We ran r²SCAN on amorphous Ta52Y37Si11 oxide (remark: a learned potential made the glass) and found that its static relative permittivity is 17.5.
When melt-quenched amorphous ZnO-In2O3-GeO2 (molar ratio 78.7:12.4:9) is calculated with r²SCAN with HSE06's shift (remark: a learned potential made the glass), the RI at 633 nm is 2.069.
We ran r²SCAN on a-Mo50Ni50 (remark: a learned potential made the glass) and found that its density is 9.732 g/cm³, its mean number of nearest neighbours is 12.4, its mean bond distance is 2.663 angstrom and its formation energy is 0.161 eV/atom.
When amorphous Si57La37Mg6 oxide is calculated with r²SCAN (remark: a learned potential made the glass), the static relative permittivity is 11.3.
We ran r²SCAN with HSE06's shift on amorphous Sb36As32Se32 (remark: a learned potential made the glass; this method failed a lab check: Tauc gap, between like materials) and found that its calculated optical band gap (Tauc) is 0.724 eV.
When melt-quenched amorphous HfO2-SiO2-Al2O3 (molar ratio 69.1:27.8:3.1) is calculated with r²SCAN (remark: a learned potential made the glass), the static relative permittivity is 14.2.
When melt-quenched amorphous Al2O3-Y2O3 (molar ratio 80:20) is calculated with r²SCAN (remark: a learned potential made the glass), the static relative permittivity is 9.72.
When melt-quenched amorphous Si0.62Ca0.38O1.22N0.27 is calculated with r²SCAN+rVV10 (remark: a learned potential made the glass), the density is 2.812 g/cm³, the Young's modulus is 91.3 GPa, the avg. CN of cations is 4.83, the mean bond distance is 2.027 angstrom and the formation energy is -2.80 eV/atom.